Simulation summary

| Formula | Case | Theory | Remark | Quadrupole coupling C_Q of ¹¹⁵In [MHz] | Field-gradient asymmetry η |
|---|---|---|---|---|---|
| amorphous InGaZnO4 (cooled at 270 K/ps) | In atom (with a share of the trapped electrons; neighbours O at 2.10, 2.17, 2.20 and 2.34 Å; nearest metal In at 2.80 Å; 3.9 Å from the defect) at interstitial H (charge -1; as a hydroxyl; nearest metals Zn at 2.5 Å, In at 2.7 Å, Ga at 2.9 Å, In at 3.0 Å and In at 3.0 Å) | HSE06 on r²SCAN geometries | such values missed their lab check, which had only other elements; a learned potential made the glass; it may ionize in a larger cell; metals trap two of the electrons, and in HSE06 such forms are almost never as stable as charge +1 | 337 | 0.82 |